DFT results

We ran r2SCAN on an O vacancy near the interface of amorphous HfO2 on amorphous InGaZnO4 (2.0 Å into the amorphous InGaZnO4 from interface 2, at a site bonded to 2 Ga + 1 In + 1 Zn, Fermi level at the VBM of amorphous InGaZnO4, against O2 molecules) (remark: one site in one model; not checked against measurements) and found that its ΔEf, charge state 0 is 4.32 eV. When the point defect Ga_C in diamond (C) (defect charge -1, carrier-phonon scattering not included) is calculated with r²SCAN + T-matrix and Boltzmann transport (remark: this method missed its lab check on dopants that give free carriers; rough, as it's largely extrapolated to long waves), the lattice thermal conductivity κL (300 K, 1e21 defects/cm³) is 170 W m⁻¹ K⁻¹. When H atom loss from gaseous Sn(O)H to form SnO is calculated with CCSD(T)//ωB97X-D3(BJ) (remark: not checked against measurements), the bond dissociation energy (BDE) at 0 K is 0.59 eV. We ran r²SCAN+rVV10 on a free-standing (001) film of 6 cation layers cut from monoclinic (P21/c) ZrO2 (with 2 NH3 taken up on each face per 27 Å² cell) (remark: not checked against measurements) and found that its avg. M–NH2 bond length (surface NH2, bound to 2 cations) is 2.29 Å, its average q_Bader of surface NH2 bound to 2 cations is -0.62 e, its ⟨dM–NH3⟩ for 1-coordinate surface NH3 is 2.47 Å, its mean net Bader charge of NH3 attached to 1 cation at the surface is 0.04 e, its mean surface M–(μ_2-O) bond distance is 2.04 Å and its mean Bader charge of 2-coordinate oxygen at the surface is -1.29 e. When the point defect V_Si in CaSi [Cmcm] is calculated with RPBE + transition-state theory with r²SCAN vibrations (remark: the same calculation in r2SCAN missed its lab check on diffusion in compounds; a lower path may exist), the log10 of the defect diffusion coefficient along the a axis in cm²/s at 300 °C is -27.4. We ran LDA on TiO2 in the rutile structure ((110) film clamped to the lattice of WO2, space group Imma, the ideal rutile cell's axes a ≤ b) (remark: the same calculation in PBEsol on the r2SCAN+rVV10 structure missed its lab check) and found that its electronic contribution to the permittivity along a is 6.36, its high-frequency dielectric constant along b is 6.36 and its c-axis electronic dielectric constant is 8.15. We ran r2SCAN on an O atom (bonded to 3 In; 2.95 Å from the defect) at an O vacancy (charge +2; the missing O was bonded to 2 In and 1 Ga; nearest metals In at 2.1 Å, Ga at 2.4 Å, In at 2.8 Å, In at 3.1 Å and In at 3.5 Å) in amorphous In-Ga-O with In:Ga = 3:1 (remark: not checked against measurements; a learned potential made the glass; includes a lasting rearrangement of the glass; without the cell's charged background, about 0.2 eV higher per unit of positive charge; with the core hole its sign may differ) and found that its initial-state O 1s core-level shift (CLS) from the mean O binding energy in the defect-free film is 0.14 eV and its ΔEB(O 1s, initial state) with respect to the same site in the defect-free cell is 0.25 eV. When dissociative electron attachment to gas-phase CBr2I yielding CBrI⁻ + Br is calculated with ωB97M-V//ωB97X-D3(BJ) (remark: not checked against measurements), the 0 K thermochemical threshold energy is 0.29 eV. When the etch step (*O)3Si(OCH3) + HCl(g) → (*O)2SiCl(OCH3) + *OH (HCl breaking the Si-O back bond) on α-cristobalite SiO2(101) at a single-silanol coverage of 4.9 groups/nm² (periodic slab with a lateral area of 1.63 nm²) is calculated with transition-state theory on HSE06-D3(BJ)//r²SCAN+rVV10 with a CCSD(T) cluster correction (remark: r2SCAN+rVV10 missed its lab check on barriers), the log₁₀ of the barrier-crossing rate (s⁻¹ per free site) from the gas phase at 25 °C and 1 Torr is -22.5, the log₁₀ of the barrier-crossing rate (s⁻¹ per free site) from the gas phase at 250 °C and 1 Torr is -11.9, the log₁₀ of the barrier-crossing rate (s⁻¹ per free site) from the gas phase at 600 °C and 1 Torr is -6.1, the common logarithm of the rate coefficient in s⁻¹ for crossing the barrier from the adsorbed state at 25 °C is -17.8, the common logarithm of the rate coefficient in s⁻¹ for crossing the barrier from the adsorbed state at 250 °C is -4.8 and the common logarithm of the rate coefficient in s⁻¹ for crossing the barrier from the adsorbed state at 600 °C is 2.2. We ran PBE0-D3(BJ) on the gas-phase reaction AsMe3 + NH3 → AsMe2(NH2) + CH4 (remark: not checked against measurements; the barrier from the reactants' complex may be much higher) and found that its ΔH^‡ at 298 K for one step, referenced to isolated reactants is 242.9 kJ/mol and its entropy change from separated reactants to the transition state of one step (298 K, 1 bar) is -133 J/(mol K). We ran one-shot HSE06 on r²SCAN+rVV10 orbitals and geometries on the 6-cation-layer rutile (P42/mnm) TiO2(101) slab in vacuum (εxx = εyy = +2%, clean slab) (remark: this method missed its lab check; the k-mesh can miss a band edge) and found that its ionization energy (IE) from the bulk VBM to the mean vacuum level of the two faces is 7.46 eV. We ran ωB97M-V//ωB97X-D3(BJ) on gaseous TiCp(NMe2) (name: (cyclopentadienyl)(dimethylamido)titanium) and found that its multiplicity of the electronic ground state is 3. We ran r²SCAN+rVV10//rev-vdW-DF2 on the reaction Rh(Me-amd)(CO)2(g) + 3 SiH2Cl2(g) → RhSi(s) + 2 SiHCl3(g) + CH3NCCH2(g) + HCN(g) + 2 CO(g) + 7/2 H2(g) (Me-amd: N,N'-dimethylacetamidinate) (remark: this method missed its lab check, putting depositions too far uphill) and found that its reaction energy from total electronic energies is 3.08 eV, its free energy of reaction, ΔGr, at 200 °C and a partial pressure of 1 bar for each gas is -0.95 eV, its free energy of reaction, ΔGr, at 300 °C and a partial pressure of 1 bar for each gas is -1.65 eV and its free energy of reaction, ΔGr, at 400 °C and a partial pressure of 1 bar for each gas is -2.35 eV. When inward diffusion of H at the Sc-terminated ScSi(010) surface (axes c < a < b, 1.7 H atoms/nm², from its most stable site on the surface to that up to 2.15 Å deep) is calculated with rev-vdW-DF2 (remark: not checked against measurements), the overall barrier height excluding zero-point energy is 1.35 eV, the barrier zero-point correction ΔZPE is 0.02 eV and the pre-exponential factor at 300 °C is 8e+12 s⁻¹. When CH3CH2CH2CH3 adsorbed on the (131) surface of C54-phase TiSi2 with mixed Si/Ti termination (lattice parameters a < b < c) is calculated with RPBE//rev-vdW-DF2 (remark: the same calculation in rev-vdW-DF2 missed its lab check), the adsorption energy, with more negative values meaning stronger binding is 0.15 eV and the E_f (vs. CH4(g), H2(g)) is 2.53 eV. When the reaction B-O + NH3 → B-NH2 + H-O of one molecule with one B-O bond in amorphous Si28B6P4O75 (BPSG, 3 B : 2 P : 14 Si) (at one 1.38 Å bond chosen for a low-energy saddle point, where the B under attack has 3 O neighbours and the leaving O has 1 B and 1 P, its other bond lying at 140° to this one) is calculated with transition-state theory on r²SCAN+rVV10 (remark: not checked against measurements; the glass is a bond-switching model; other bonds change too; may be several orders of magnitude too high; no tunnelling or back reaction), the common logarithm of the rate constant in s⁻¹ at T = 25 °C, given a molecule neighboring the bond is -4.0 and the log₁₀ of the pseudo-first-order rate constant per bond in s⁻¹, in equilibrium with gas at 1 bar and 25 °C is -4.0. When PF3 adsorbed on Co/Si-terminated CoSi2(110) is calculated with detailed balance with unit sticking on optB88-vdW//rev-vdW-DF2 (remark: the same calculation in rev-vdW-DF2 missed its lab check on binding energies), the log10 of the desorption rate constant in s⁻¹ at 200 °C is 1.9, the log10 of the desorption rate constant in s⁻¹ at 300 °C is 4.4 and the log10 of the desorption rate constant in s⁻¹ at 400 °C is 6.2. We ran r²SCAN ΔSCF on r²SCAN+rVV10 geometries on a surface W atom (bonded to 10 W, and to C of the adsorbate; level with the adsorbate-free surface's top heavy atom) beside intact adsorbed HCOOH on bare W(110) (coverage 0.88 per nm²) (remark: its lab check passed, but had no case like this) and found that its binding energy Eb of the tungsten 4f7/2 level with respect to the Fermi energy after calibration to one experimental line is 31.09 eV, its ΔEB(W 4f7/2) relative to the substrate line is -0.30 eV, its W 4f7/2 XPS shift due to initial-state effects, measured from the substrate's own peak is -0.15 eV and its W 4f7/2 final-state shift vs. the substrate line is -0.15 eV. We ran r2SCAN on an In atom (bonded to 5 O; 2.74 Å from the defect) at interstitial H (charge +1; as a hydroxyl; nearest metals In at 2.5 Å, Zn at 2.5 Å, In at 2.7 Å, In at 2.7 Å and Zn at 2.7 Å) in amorphous In-Ga-Zn oxide (In:Ga:Zn = 1:1:2) (remark: not checked against measurements; a learned potential made the glass; without the cell's charged background, about 0.2 eV higher per unit of positive charge; with the core hole its sign may differ) and found that its initial-state In 1s core-level shift (CLS) from the mean In binding energy in the defect-free film is -0.02 eV and its ΔEB(In 1s, initial state) with respect to the same site in the defect-free cell is 0.20 eV. When the nearest metal to an H on metal at interstitial H (charge -1) in amorphous Ga-Zn-O with Ga:Zn = 1:5 is calculated with r²SCAN ΔSCF (remark: not checked against measurements; a learned potential made the glass; some sites include a lasting rearrangement of the glass; most sites probably have a lower form), the site-to-site variation (1σ) in the Zn 2p core-level shift across the 7 sites where the atom in question is Zn is 0.21 eV. We ran ωB97X-D3(BJ) on gaseous GeMe3(NEt2)⁺ (doublet, cation of: (diethylamino)trimethylgermane) and found that its net Hirshfeld charge on the Ge atom is 0.49 e, its net Hirshfeld charge of each methyl (CH3) ligand is 0.00 e, its Hirshfeld fragment charge q(NEt2) is 0.52 e, its Hirshfeld spin density on Ge is 0.02, its Hirshfeld spin population on each methyl ligand is 0.02 and its sum of Hirshfeld atomic spin populations over the diethylamido ligand is 0.95. We ran r²SCAN ΔSCF on r²SCAN+rVV10 geometries on a surface O atom (bonded to 3 Hf, and to Ta of the adsorbate; 1.0 Å below the adsorbate-free surface's top heavy atom) beside the adsorbed product of the step O-H* + TaCl5 → O-TaCl4* + HCl on HfO2(-111) (monoclinic, hydroxylated, 2.3 terminal OH nm⁻² + 2.3 bridging OH nm⁻²) (coverage = 0.76/nm2) (remark: its lab check passed, but had no case like this; the product may have lower forms) and found that its oxygen 1s ionisation energy referred to the adsorbate-free surface's vacuum level after calibration against a single measured line is 535.51 eV, its ΔEB(O 1s) relative to the substrate line is 0.30 eV, its O 1s XPS shift due to initial-state effects, measured from the substrate's own peak is 0.41 eV and its O 1s final-state shift vs. the substrate line is -0.11 eV. When a Hf atom (bonded to 4 Cl, and to 2 F of the surface) of intact adsorbed HfCl4 on AlN(0001) surface with three F atoms per four surface Al atoms (coverage = 1.00/nm2) is calculated with PBEsol ΔSCF on r²SCAN+rVV10 geometries (remark: not checked against measurements; the slab has an unscreened polarization field; a bond of the surface opens; less sure for a transition metal in a compound), the Hf 4f7/2 BE shift from Hf with 4 bonded Cl neighbors in HfCl4 vapor is -0.35 eV. When the gas-phase dissociation Pt(CO)2(CNMe)⁻ → Pt(CO)(CNMe)⁻ + CO (CNMe: methyl isocyanide) is calculated with ωB97M-V//ωB97X-D3(BJ) (remark: not checked against measurements), the 0 K dissociation energy is 0.92 eV.